Calculated properties

ScGe₃O₆H₃ [R3m, rhombohedral], pressure: 1.5 GPa by r2SCAN -> change in volume -6.411 %
kesterite-type Cu₂ZnGeTe₄, pressure: 3 GPa by r2SCAN -> change in volume -4.819 %